According to r2SCAN+rVV10, a loss peak (mostly the N-H stretch of NH bonded to two Si) in the infrared difference spectrum (after less before, reacting groups only, field normal to the surface, 20 cm-1 line width) of the step N-HfCl(NH2)2* + NH3 → N-Hf(NH2)3* + HCl (earlier: HfCl4 binds at N-H and loses Cl as HCl, then NH3 replaces the grafted group's Cl with NH2, releasing HCl (twice)) on (0001) surface of β-Si3N4 bearing 6.0 NH2 and 6.0 NH per square nanometer (A_cell = 1.5 nm²) (remark: not checked against measurements; the product may have lower forms) has a loss of infrared intensity per cell, expressed as that of a single line of equal height of 20 km/mol.

At the r2SCAN level, an O atom (bonded to 4 Ga; 2.42 Å from the defect) at interstitial H (charge -1; as a hydroxyl; nearest metals Ga at 2.3 Å, Ga at 2.5 Å, Ga at 2.7 Å, Ga at 2.8 Å and Ga at 3.0 Å) in amorphous Ga2O3 (remark: such values missed their lab check; a learned potential made the glass; metals trap two of the electrons; includes a lasting rearrangement of the glass) shows a ¹⁷O quadrupole coupling C_Q (eQV_zz/h) of 1.87 MHz and an EFG asymmetry parameter η of 0.55.

At the r2SCAN on r2SCAN+rVV10 geometries level, an O atom (bonded to H and C; donating an H bond to O) of intact adsorbed hexafluoroacetylacetone (enol) on bare Ge(100), with buckled dimers (p(2×2)) (coverage 0.78 per nm²) shows a ground-state partial charge on O from Bader analysis of -1.16 e, an O Bader charge (core-hole state, incl. hole charge) of -0.71 e and an extra electrons in the adsorbate's Bader volumes with the core hole relative to the ground state (overestimate of charge transfer) of 0.32.

According to HSE06, Ga-vacancy defect near the interface of a pseudomorphically strained Al0.5Ga0.5N epilayer on GaN(0001) (in GaN, 6.2 Å from interface 1 (GaN (0001), Ga face, against Al0.5Ga0.5N), 4 N neighbours) (remark: one site in one model; the defect moves or rebonds away from this site; this method missed its lab check) has an ε_vert(+4→+3) − E_VBM(GaN) of 1.24 eV, a relaxation energy after the vertical transition from charge +4 to +3 of 1.05 eV, an ε_vert(+3→+4) − E_VBM(GaN) of -0.66 eV, a relaxation energy after the vertical transition from charge +3 to +4 of 0.84 eV and a mass-weighted displacement ΔQ between charge states +4 and +3 of 2.0 amu^½ Å.

According to r2SCAN on r2SCAN+rVV10 geometries, a C atom (bonded to O and Cr; one of 3 alike) of intact adsorbed Cr(CO)6 on O(2×2)/Ru(0001) surface with hcp-site O at 1/4 ML coverage (θ = 0.99 nm⁻²) (remark: at best metastable, as a reacted form is lower) has a ground-state partial charge on C from Bader analysis of 1.00 e, a C Bader charge (core-hole state, incl. hole charge) of 0.36 e and an extra electrons in the adsorbate's Bader volumes with the core hole relative to the ground state (overestimate of charge transfer) of 0.94.

At the PBEsol on HSE06 geometries level, Ga on Al's site next to Mg on Al's site in α-Al2O3 (space group R-3c) (charge +2, spin 3/2, about C1 symmetry, nucleus: O with 3 Al at 1.90 to 1.99 Å, 2.69 Å from the atom with the most spin, the higher in isotropic coupling's size of 2 such) shows a Fermi contact hyperfine coupling a_iso of ¹⁷O of -9.57 MHz, an anisotropic ¹⁷O hyperfine coupling constant b (A∥ = a + 2b) of -29.2 MHz, a nuclear quadrupole coupling constant of ¹⁷O of -7.97 MHz and a net spin within the atom's Voronoi cell of 0.620 electrons.

According to r2SCAN, bismuth incorporated on the strontium sublattice (Bi_Sr) in tausonite (SrTiO3) has a bismuth Bader net charge at a total defect charge of +1 of 1.99 e.

At the PBEsol level, interstitial B at the metastable form of the coincidence interface of RuAl(110) with O-terminated α-quartz SiO2(0001) (Γ = 1/1.26 atoms/nm², 10:6 interface supercell, twisted by 0°, SiO2 lattice strained 1.1% and -1%) (remark: the same calculation in r2SCAN missed its lab check; an idealized interface, with no sites tried inside the SiO2; the partner has distorted; the clean interface may be only metastable; it's nearly two separate defects in one place; may depend strongly on the coverage; the interface was relaxed in a higher electronic state; the conductor would break within itself first; the fracture surfaces are metastable; the bare oxygen-rich face may have a lower form) shows an effect of solute on work of separation, per solute atom, Rice-Wang (positive = cohesion-enhancing, negative = embrittling), RuAl-side fracture surface carrying the solute of 0.16 eV.

At the optB88-vdW//rev-vdW-DF2 level, dissociation of adsorbed Si2H6 into 2 adsorbed SiH3 on the Si/Ti-terminated Ti5Si3(0001) surface (remark: the same calculation in rev-vdW-DF2 missed its lab check; the program warned about an electronic state; it probably has a faster way to split; no saddle, as the path falls straight to the products) shows a maximum energy along the proposed reaction path, relative to the adsorbed reactant of 0.01 eV and a peak energy of the proposed reaction pathway with respect to the gaseous reactant of -2.41 eV.

According to TASK, Mg_Hf point defect close to the interface of amorphous HfO2 on amorphous InGaZn4O7 (z = 0.7 Å into a-HfO2 (z = 0 at interface 1), bonding neighbors: 5 O) (remark: one site in one model; involves a charge at which the stack's own anions bond to each other; the same calculation in HSE06 missed its lab check) has a spacing of the (q/q−1) and (q+1/q) charge transition levels, U_eff = ε(q/q−1) − ε(q+1/q), at q = 0 of 0.64 eV.

According to rev-vdW-DF2, CH3 adsorbed on an aluminum-terminated RuAl(100) slab precovered with 13.0 fluorine atoms per nm² (lateral cell area: 1.07 nm²) (remark: the surface itself rearranges; the layer rearranges into a higher form than its reference, and a lower one may exist) has a d_min(C–Al), adsorbate C to surface Al of 1.99 Å and a C-H bond length of the adsorbed species of 1.10 Å.

At the HSE06 level, an interstitial O2 molecule in amorphous In-Ga-Zn oxide (In:Ga:Zn = 1:3:2) (adjacent to a void, where the charge 0 state is a triplet O2 molecule with no metal bound to either O) (remark: a learned potential made the glass; not checked against measurements, and a related check on crystals missed; one site in one model) shows an effective correlation energy U of 0.32 eV.

According to binary-encounter-Bethe (BEB) theory on G0W0 levels//ωB97X-D3(BJ), gaseous ZrCl2Br (name: bromodichlorozirconium) (remark: not checked against measurements) has an electron-impact ionisation rate coefficient for Maxwellian electrons at kT = 2 eV of 5e-16 m³/s, an electron-impact ionisation rate coefficient for Maxwellian electrons at kT = 3 eV of 3.9e-15 m³/s, an electron-impact ionisation rate coefficient for Maxwellian electrons at kT = 5 eV of 2.5e-14 m³/s and an electron-impact ionisation rate coefficient for Maxwellian electrons at kT = 10 eV of 1.2e-13 m³/s.

According to PBEsol on HSE06 geometries, a cadmium–calcium defect pair (Cd_Ga–Ca_Ga) in α-GaN (charge -1, spin 1/2, about Cs symmetry, nucleus: N with 4 Ga at 1.93 to 1.96 Å, 2.91 Å from the atom with the most spin, mean of 2 alike) has an isotropic part of the nitrogen-14 hyperfine tensor of 1.47 MHz, a ¹⁴N dipolar HFCC A_dip (A∥ = A_iso + 2A_dip) of 2.29 MHz, a ¹⁴N NQCC of 0.32 MHz and a net spin within the atom's Voronoi cell of 0.042 electrons.

At the PBEsol ΔSCF on r2SCAN+rVV10 geometries level, an N atom (bonded to 3 Si) of intact adsorbed trisilylamine on clean anatase TiO2(101) (θ = 0.86 nm⁻²) (remark: not checked against measurements; at best metastable, as a reacted form is lower) shows a XPS chemical shift of N 1s vs. N bonded to 3 Si in SiH3(NSi2H6)(g) of -0.39 eV.

At the DD-PBE0 on HSE06 geometries level, a zirconium–silicon defect pair (Zr_Al–Si_Al) in wurtzite AlN (charge 0, spin 1, about C1 symmetry, nucleus: Al with 4 N at 1.84 to 1.91 Å, 3.19 Å from the atom with the most spin) (remark: the isotropic part lacks core polarization) shows an a_iso(²⁷Al) of 6.12 MHz and a b(²⁷Al) = (A_∥ − A_iso)/2 of 0.47 MHz.

At the r2SCAN on r2SCAN+rVV10 geometries level, a surface C atom (bonded to 3 H, and to C of the adsorbate; 1.6 Å below the adsorbate-free surface's top heavy atom) beside reacted 3-hexyne (turned into C7H13 (with CH3 from the slab, on Si)) on amorphous SiO2 with 2.1 OSiMe3 and 2.1 OH per nm² (coverage 0.69 per nm²) (remark: one small patch, and a learned potential made the glass; the surface is metastable, as it has a lower form; other products may be lower) shows a ground-state partial charge on C from Bader analysis of 0.02 e and a C Bader charge (core-hole state, incl. hole charge) of -1.13 e.

According to optB88-vdW//rev-vdW-DF2, the reaction Al(MeCp)I2* → AlI2* + (MeCp)* on Al-terminated D023-ZrAl3(110) (remark: the same calculation in rev-vdW-DF2 missed its lab check) has an activation energy from the adsorbed reactant of 0.19 eV and an apparent activation barrier, referenced to the gas-phase reactant of -2.32 eV.

At the PBEsol on HSE06 geometries level, a tantalum–sulfur defect pair (Ta_Hf–S_O) in baddeleyite-type HfO2 (charge 0, spin 1/2, on the O site with 3 Hf at a mean 2.08 Å, about C1 symmetry, nucleus: Hf with 7 O at 2.04 to 2.24 Å, 3.35 Å from the atom with the most spin) shows a net spin within the atom's Voronoi cell of 0.020 electrons.

According to HSE06-D3(BJ)//r2SCAN+rVV10, the etch step (*Si)3Si(OH) + HF(g) + HF(g) → (*Si)2SiF(OH) + *SiH + HF(g) (HF breaking the Si-Si back bond, with a second HF as the proton's relay) on Si(111), with one OH on each top Si atom (1.15 nm² cell) (remark: its k-points omit Γ, so the gap may be too wide) has a computed pre-reaction bandgap of the thin slab with surface states of 1.74 eV, an E_HOMO − E_vac of the slab before reaction of -4.91 eV, a slab conduction band minimum (CBM) including surface states, relative to vacuum, before reaction of -3.17 eV, a computed E_LUMO − E_HOMO of the reacted thin slab (surface states counted, any gas product removed) of 1.82 eV, a vacuum-aligned highest occupied level of the product slab, free of gaseous products of -5.28 eV and a bottom of the slab's unoccupied states relative to vacuum at the end of the step, with any evolved gas removed of -3.46 eV.

According to CCSD(T)//ωB97X-D3(BJ), the gas-phase dissociative electron attachment e⁻ + YCl2(NEtMe) → YCl(NEtMe)⁻ + Cl (remark: not checked against measurements) has a thermodynamic energy threshold E_thr at 0 K of 4.17 eV.

At the HSE06 level, cobalt incorporated on the silicon sublattice (Co_Si) in zinc blende Si0.5Ge0.5 (space group F-43m, no. 216) (an ordered alloy, charge 0, spin 1/2, about C3v symmetry, nucleus: Ge with 1 Co at 2.35 Å and 3 Si at 2.40 Å, 2.35 Å from the atom with the most spin) (remark: may be spin-contaminated) shows a net spin within the atom's Voronoi cell of 0.039 electrons, a l = 0 projected spin population in the atom's PAW sphere of 0.007 electrons, an integrated p spin density inside the atomic PAW sphere of 0.001 electrons and an atomic d spin population ρ_d (PAW sphere) of -0.001 electrons.

According to r2SCAN, cleavage through a sheet of Mg on Ir sites in the (111) plane of Ir (space group Fm-3m, no. 225) (Γ_Mg = 3.91 nm⁻² (1 per 4 primitive 2D cells), cell charge q = 0, cleaved between atomic planes spaced by 2.22 Å) has an unrelaxed E_sep (opening δ = 0.25 Å) of 0.518 J m⁻², an unrelaxed E_sep (opening δ = 0.45 Å) of 1.289 J m⁻², an unrelaxed E_sep (opening δ = 0.65 Å) of 2.080 J m⁻², an unrelaxed E_sep (opening δ = 0.9 Å) of 2.938 J m⁻², an unrelaxed E_sep (opening δ = 1.4 Å) of 4.074 J m⁻² and an unrelaxed E_sep (opening δ = 2.2 Å) of 4.812 J m⁻².

According to BEEF-vdW on rescaled rev-vdW-DF2 geometries, outward transport of nitrogen atoms at the ZrSi2 (021) facet terminated by silicon (cell axes with c < a < b, adsorbed N at 4.9 nm⁻² (3/cell), least-bound atom only, rest left on the surface, outward from its best site 2.58–5.16 Å into the slab to its best site in the top 2.58 Å) (remark: not checked against measurements; a lower route may have been missed) has an energy barrier for the entire pathway, neglecting zero-point vibrational energy of 0.50 eV.